Computed values

RPBE//rev-vdW-DF2 predicts that tetragonal tantalum phosphide (space group I41md) (remark: not checked against measurements) has an enthalpy of formation at 298 K from solid Ta and black phosphorus (harmonic approximation) of -0.935 eV per atom.

harmonic transition-state theory on RPBE//rev-vdW-DF2 gives the reaction Ti(cyclo[CCHCHCHCH])(N(CH3)2)3* → Ti(N(CH3)2)3* + cyclo[CCHCHCHCH]* on Si-terminated C54-TiSi2(111) (remark: the surface itself rearranges; DFT didn't follow the whole path) a log10 of the forward rate constant in s⁻¹ at 200 °C of 0.9, a log10 of the forward rate constant in s⁻¹ at 300 °C of 2.9, a log10 of the forward rate constant in s⁻¹ at 400 °C of 4.3 and a log10 of the reverse reaction rate per site in s⁻¹ at unit coverages and 300 °C of 3.6.

PBEsol on rescaled r²SCAN geometries predicts that a freestanding (111) thin film (t = 0.62 nm) of cubic copper (space group Fm-3m) (thickness: 3 atomic layers, adsorbate: O (ordered, top side only), coverage: 9 atoms/nm²) (remark: functionals differ widely on its moments) has a max. site magnetic moment of 0.00 μ_B.

harmonic transition-state theory on RPBE//rev-vdW-DF2 gives AlHI2_ads → AlHI_ads + I_ads on aluminum-terminated Al3Ta(110) a log10 of the forward rate constant in s⁻¹ at 200 °C of 6.8, a log10 of the forward rate constant in s⁻¹ at 300 °C of 7.8, a log10 of the forward rate constant in s⁻¹ at 400 °C of 8.5, a log10 of the reverse reaction rate per site in s⁻¹ at unit coverages and 300 °C of 10.9 and a log10 of the reaction probability per gas-surface collision at 300 °C of 0.0.